{"formula": "α-quartz SiO2(10-10) surface with 7.6 vicinal Si-OH groups per nm²", "case": "etch step (*O)Si(OH)3 + H2O(g) + H2O(g) → *OH + H2O(g) + Si(OH)4(g) (H2O breaking the last Si-O back bond, with a second H2O as the proton's relay; once the site has reacted with 2 H2O), 1.31 nm² supercell", "xc": "HSE06-D3(BJ)//r²SCAN+rVV10", "remark": "not checked against measurements", "pre-reaction coadsorption energy of the two molecules (negative values indicate binding) [eV]": -1.32, "reaction energy from separated reactants to separated products at the most favorable site found [eV]": 0.82}
{"formula": "β-Si3N4 (0001) slab, Si-H coverage 6.0 nm⁻² and NH coverage 6.0 nm⁻²", "case": "etch step (*N)2(*NH)SiH + HF(g) + NH3(g) → (*N)2(*NH)SiF + H2(g) + NH3(g) (HF replacing H, with NH3 as the proton's relay), 1.50 nm² supercell", "xc": "HSE06-D3(BJ)//r²SCAN+rVV10 with a CCSD(T) cluster correction", "remark": "not checked against measurements", "pre-reaction coadsorption energy of the two molecules (negative values indicate binding) [eV]": -0.98, "overall reaction energy (isolated reactants to isolated products) [eV]": -1.52, "energy of reaction from infinitely separated reactants to surface-bound products prior to desorption [eV]": -1.89, "total desorption energy of the two gaseous products [eV]": 0.37}